First-principles data

Crystal & Space group & System & Theory & Bond distance r_Zr–N (bond with the largest elongation, ε$_{tensile}$ = 0%) [angstrom] & Bond distance r_Zr–N (bond with the largest elongation, ε$_{tensile}$ = 1%) [angstrom] & Bond distance r_Zr–N (bond with the largest elongation, ε$_{tensile}$ = 2.5%) [angstrom] & Bond distance r_Zr–N (bond with the largest elongation, ε$_{tensile}$ = 5%) [angstrom] & Bond distance r_Zr–N (bond with the largest elongation, ε$_{tensile}$ = 7.5%) [angstrom] \\
\hline
ZrN & Fm-3m & tensile axis ∥ [100], all other σ$_{ij}$ = 0 & DFT-r2SCAN & 2.293 & 2.316 & 2.350 & 2.408 & 2.465 \\